{"formula": "monoclinic KSnVO5", "sg": "C2/c", "xc": "r2SCAN", "distance to the next valence band [eV]": 0.23}